* beta-Si3N4 (space group P63/m), Tc on Si's site, charge +2, spin 1/2, about Cs symmetry, nucleus: Tc with 4 N at 1.82 to 1.85 Å, part of the defect and with the most spin: PBEsol on HSE06 geometries (remark: not checked against measurements) eQV_zz/h for the technetium-99 nucleus 14.2 MHz
* ZnO, technetium substituting for zinc, charge +1, spin 2, about Cs symmetry, nucleus: Tc with 5 O at 2.05 to 2.19 Å, part of the defect and with the most spin: PBEsol on HSE06 geometries (remark: not checked against measurements) eQV_zz/h for the technetium-99 nucleus -12.4 MHz